First-principles data

r2SCAN-D4/SMD//B3LYP-D4 run on the aqueous cleavage of the Ge-S bond of Ge(OH)3-SGeH3 (a cluster model of sulfur-passivated germanium) by HF, 3 further explicit waters, etchant at 1 mol/L, associative path (remark: this method missed its lab check; a lower path may exist) finished: Gibbs energy barrier at 25 °C (largest rise from the reactants or any minimum reached first) = 63.9 kJ/mol, log10 of the Eyring rate per bond in s⁻¹ (25 °C, 1 mol/L of etchant) = 1.6
ωB97M-V/SMD//B3LYP-D4 with 12 explicit outer waters run on aqueous [Au(C3H4N2)(H2O)]⁺, linear, singlet, ligand bound by 1 ring N, protonated at ring N; ligand, in any protonation state: pyrazole finished: total intrinsic atomic orbital charge on the outer waters = 0.26 e
ωB97X-D3(BJ) run on TaCl5 + Si2H6 → Ta(SiH3)Cl4 + SiH3Cl (silylation, gas phase) finished: Ta-Si distance (new bond in the first product) = 2.60 Å, Ta-Si Mayer bond order (new bond in the first product) = 0.98, Hirshfeld charge on the Ta in the first product = 0.51 e, Si-Cl distance (new bond in the second product) = 2.05 Å, Si-Cl Mayer bond order (new bond in the second product) = 1.13, Hirshfeld charge on the Si in the second product = 0.34 e
rev-vdW-DF2 run on surface-bound CH3CCHC(CH3)O on silicon-terminated CoSi2(111) (remark: this method missed its lab check) finished: formation energy (against CH4(g), H2O(g) and H2(g)) = 4.35 eV